Calculated properties

Rh5Sc3 (space group Cmmm); r2SCAN; reflectance (450 nm) 48 %; reflectance (550 nm) 52 %; reflectance (633 nm) 55 %; reflectance (650 nm) 55 %
NbV4Fe5 (space group P4/mmm); r2SCAN; reflectance (450 nm) 52 %; reflectance (550 nm) 48 %; reflectance (633 nm) 52 %; reflectance (650 nm) 53 %
Rh2CdGa (space group P4/mmm); r2SCAN; reflectance (450 nm) 52 %; reflectance (550 nm) 53 %; reflectance (633 nm) 54 %; reflectance (650 nm) 54 %
ZnAgCa6 (space group I4/mmm); r2SCAN; reflectance (450 nm) 48 %; reflectance (550 nm) 74 %; reflectance (633 nm) 79 %; reflectance (650 nm) 80 %
In2CaAs (space group Amm2); r2SCAN+rVV10; reflectance (450 nm) 57 %; reflectance (550 nm) 51 %; reflectance (633 nm) 48 %; reflectance (650 nm) 49 %
Al4Ni5Fe (space group P4/mmm); r2SCAN; reflectance (450 nm) 46 %; reflectance (550 nm) 41 %; reflectance (633 nm) 45 %; reflectance (650 nm) 47 %
RhMgSm4 (space group F-43m); r2SCAN; reflectance (450 nm) 55 %; reflectance (550 nm) 60 %; reflectance (633 nm) 55 %; reflectance (650 nm) 55 %
In5La6Ge (space group Cmmm); r2SCAN; reflectance (450 nm) 56 %; reflectance (550 nm) 60 %; reflectance (633 nm) 58 %; reflectance (650 nm) 58 %
Pd3Ca4 (space group R-3m); r2SCAN; reflectance (450 nm) 48 %; reflectance (550 nm) 63 %; reflectance (633 nm) 66 %; reflectance (650 nm) 67 %
IrNb2Ti2 (space group I4/mmm); r2SCAN; reflectance (450 nm) 54 %; reflectance (550 nm) 62 %; reflectance (633 nm) 66 %; reflectance (650 nm) 67 %
ZnMoHf2 (space group P4/mmm); r2SCAN; reflectance (450 nm) 52 %; reflectance (550 nm) 48 %; reflectance (633 nm) 50 %; reflectance (650 nm) 51 %
Mg4LaSr (space group F-43m); r2SCAN; reflectance (450 nm) 44 %; reflectance (550 nm) 66 %; reflectance (633 nm) 76 %; reflectance (650 nm) 75 %
AlZn2Zr3 (space group P4/mmm); r2SCAN; reflectance (450 nm) 51 %; reflectance (550 nm) 51 %; reflectance (633 nm) 53 %; reflectance (650 nm) 53 %
GaAu8Ag2 (space group C2/m); r2SCAN; reflectance (450 nm) 49 %; reflectance (550 nm) 72 %; reflectance (633 nm) 83 %; reflectance (650 nm) 84 %
YNiPdSn (space group F-43m); r2SCAN; reflectance (450 nm) 34 %; reflectance (550 nm) 57 %; reflectance (633 nm) 57 %; reflectance (650 nm) 57 %
Ga3Ni2Mg4 (space group C2/m); r2SCAN; reflectance (450 nm) 54 %; reflectance (550 nm) 54 %; reflectance (633 nm) 61 %; reflectance (650 nm) 63 %
IrRe (space group P-6m2); r2SCAN; reflectance (450 nm) 68 %; reflectance (550 nm) 58 %; reflectance (633 nm) 52 %; reflectance (650 nm) 51 %
Ba2CuAu6Bi (space group C2/m); r2SCAN; reflectance (450 nm) 50 %; reflectance (550 nm) 58 %; reflectance (633 nm) 60 %; reflectance (650 nm) 61 %
Ga6YCa (space group Pmm2); r2SCAN; reflectance (450 nm) 65 %; reflectance (550 nm) 65 %; reflectance (633 nm) 68 %; reflectance (650 nm) 68 %
La3Ag2Zn7 (space group R-3m); r2SCAN; reflectance (450 nm) 63 %; reflectance (550 nm) 63 %; reflectance (633 nm) 61 %; reflectance (650 nm) 61 %
RhTiSc (space group P4/nmm); r2SCAN; reflectance (450 nm) 46 %; reflectance (550 nm) 58 %; reflectance (633 nm) 61 %; reflectance (650 nm) 60 %
Sc5ZrPt4 (space group P4/mmm); r2SCAN; reflectance (450 nm) 37 %; reflectance (550 nm) 57 %; reflectance (633 nm) 66 %; reflectance (650 nm) 66 %
GaIn8 (space group I4/mmm); r2SCAN; reflectance (450 nm) 90 %; reflectance (550 nm) 89 %; reflectance (633 nm) 90 %; reflectance (650 nm) 90 %
Ga3NiCa (space group I4mm); r2SCAN; reflectance (450 nm) 43 %; reflectance (550 nm) 60 %; reflectance (633 nm) 67 %; reflectance (650 nm) 68 %
ZnY8Se4S3 (space group R-3m); r2SCAN; reflectance (450 nm) 27 %; reflectance (550 nm) 42 %; reflectance (633 nm) 50 %; reflectance (650 nm) 51 %
SrAuSn (space group Pnma); r2SCAN; reflectance (450 nm) 50 %; reflectance (550 nm) 51 %; reflectance (633 nm) 47 %; reflectance (650 nm) 46 %
Y3Ni6Ga2 (space group Im-3m); r2SCAN; reflectance (450 nm) 50 %; reflectance (550 nm) 65 %; reflectance (633 nm) 69 %; reflectance (650 nm) 70 %
In3ZnCa2 (space group Pmm2); r2SCAN; reflectance (450 nm) 50 %; reflectance (550 nm) 62 %; reflectance (633 nm) 69 %; reflectance (650 nm) 70 %
Cu4BaF12 (space group Im-3m); r2SCAN; reflectance (450 nm) 24 %; reflectance (550 nm) 31 %; reflectance (633 nm) 22 %; reflectance (650 nm) 22 %
LaPdAlGe2 (space group I-4m2); r2SCAN; reflectance (450 nm) 52 %; reflectance (550 nm) 51 %; reflectance (633 nm) 48 %; reflectance (650 nm) 49 %
AlRhZr2 (space group Amm2); r2SCAN; reflectance (450 nm) 52 %; reflectance (550 nm) 56 %; reflectance (633 nm) 62 %; reflectance (650 nm) 62 %
NbTiMg (space group P4/nmm); r2SCAN; reflectance (450 nm) 56 %; reflectance (550 nm) 55 %; reflectance (633 nm) 69 %; reflectance (650 nm) 69 %